DFT results

Ca3HfMn2O9 (space group P-3m1) by DFT-r2SCAN → formation energy -2.95 eV per atom
Ni3Au6Sn2Bi (space group P3m1) by SevenNet-l3i5 (machine-learned potential) → formation energy 0.03 eV per atom
Pd4CuNiIn6 (space group I4/mmm) by DFT-HSE06 → formation energy -0.51 eV per atom
La2YMn4Sn4 (space group Immm) by DFT-HSE06 (remark: not the ground state; doubtful: it includes the strain energy of another functional's geometry) → formation energy -0.45 eV per atom
Mg2Pb3SnS6 (space group P3m1) by DFT-PBEsol → formation energy -0.79 eV per atom
CaZn7O12 (space group Im-3) by WC (remark: doubtful: it includes the strain energy of another functional's geometry) → formation energy -0.99 eV per atom
Na3TaS4 (space group I-42m) by SCAN (remark: doubtful: it includes the strain energy of another functional's geometry) → formation energy -1.31 eV per atom
Ta6Ni7 (space group R-3m) by DFT-PBEsol → formation energy -0.29 eV per atom
MgIn2Se4 (space group R-3m) by rev-vdW-DF2 → formation energy -0.73 eV per atom
CsRbRhCl4Br2 (space group I-4m2) by DFT-r2SCAN → formation energy -1.42 eV per atom
Hf2Pt3Ru3 (space group Pmmm) by rev-vdW-DF2 (remark: doubtful: it includes the strain energy of another functional's geometry) → formation energy -0.70 eV per atom
HfCoGa2 (space group Cmcm) by PET-OMat-S (machine-learned potential) → formation energy -0.48 eV per atom